Simulation summary

Calculations on S_O in baddeleyite-type HfO2 with HSE (remark: S_O(+8) may not be converged) yield a metastable transition level above valence band (+8/+7) of 1.33 eV and a metastable transition level below conduction band (+8/+7) of 4.35 eV.